First-principles data

Pd2TaGa (P4/mmm) by r2SCAN meta-GGA => position of the reflectivity dip 420 nm, reflectance at the local minimum of the reflection spectrum 39 %
PrPtSb (P63mc) by r2SCAN meta-GGA => position of the reflectivity dip 410 nm, reflectance at the local minimum of the reflection spectrum 38 %
Sc6CuSb2 (P-62m) by r2SCAN meta-GGA => position of the reflectivity dip 490 nm, reflectance at the local minimum of the reflection spectrum 35 %
Ba6Se3SCl2 (C2/m) by r2SCAN+rVV10 => position of the reflectivity dip 670 nm, reflectance at the local minimum of the reflection spectrum 1 %
ZrPdCu (I4mm) by r2SCAN meta-GGA => position of the reflectivity dip 480 nm, reflectance at the local minimum of the reflection spectrum 39 %
Sc3Ru (Pnma) by r2SCAN meta-GGA => position of the reflectivity dip 600 nm, reflectance at the local minimum of the reflection spectrum 49 %
Sn4As3Se (Cmmm) by r2SCAN+rVV10 => position of the reflectivity dip 470 nm, reflectance at the local minimum of the reflection spectrum 68 %
NdCoAl4 (Pmma) by r2SCAN meta-GGA => position of the reflectivity dip 460 nm, reflectance at the local minimum of the reflection spectrum 51 %
Ca2GaSn2 (P4/mbm) by r2SCAN meta-GGA => position of the reflectivity dip 460 nm, reflectance at the local minimum of the reflection spectrum 50 %
TiTa5Nb4 (C2/m) by r2SCAN meta-GGA => position of the reflectivity dip 550 nm, reflectance at the local minimum of the reflection spectrum 43 %
Ti2Ir3Al (Cmmm) by r2SCAN meta-GGA => position of the reflectivity dip 720 nm, reflectance at the local minimum of the reflection spectrum 44 %
HfNi4Al (F-43m) by r2SCAN meta-GGA => position of the reflectivity dip 570 nm, reflectance at the local minimum of the reflection spectrum 52 %
SrV2SbO8 (C2/m) by r2SCAN+U => position of the reflectivity dip 440 nm, reflectance at the local minimum of the reflection spectrum 6 %
ScMgRuPt (F-43m) by r2SCAN meta-GGA => position of the reflectivity dip 400 nm, reflectance at the local minimum of the reflection spectrum 39 %
Mg2InSn (P4/mmm) by r2SCAN meta-GGA => position of the reflectivity dip 720 nm, reflectance at the local minimum of the reflection spectrum 65 %
YCuSi (P63/mmc) by r2SCAN meta-GGA => position of the reflectivity dip 460 nm, reflectance at the local minimum of the reflection spectrum 29 %
BaGaN (Pmma) by r2SCAN+rVV10 => position of the reflectivity dip 440 nm, reflectance at the local minimum of the reflection spectrum 22 %
Sr2ScAg3Sb4 (P-4m2) by r2SCAN+rVV10 => position of the reflectivity dip 660 nm, reflectance at the local minimum of the reflection spectrum 34 %
WMoC2 (Imm2) by r2SCAN meta-GGA => position of the reflectivity dip 520 nm, reflectance at the local minimum of the reflection spectrum 47 %
Y3Cu2Zn7 (R-3m) by r2SCAN meta-GGA => position of the reflectivity dip 430 nm, reflectance at the local minimum of the reflection spectrum 31 %
Sc4Ru3Al (P4/mmm) by r2SCAN meta-GGA => position of the reflectivity dip 420 nm, reflectance at the local minimum of the reflection spectrum 43 %
ScTiRhIr (F-43m) by r2SCAN meta-GGA => position of the reflectivity dip 490 nm, reflectance at the local minimum of the reflection spectrum 39 %
TbPt2Sn (P63/mmc) by r2SCAN meta-GGA => position of the reflectivity dip 480 nm, reflectance at the local minimum of the reflection spectrum 33 %
Mg2RuIrP2 (Ibam) by r2SCAN meta-GGA => position of the reflectivity dip 570 nm, reflectance at the local minimum of the reflection spectrum 32 %